Calculated properties

crystal; space group; system; theory; DOS within ~0.4 eV of E_F [states/eV per atom]
RuCo3Si8; C2/m; at 4.5 GPa; AM05; 0.390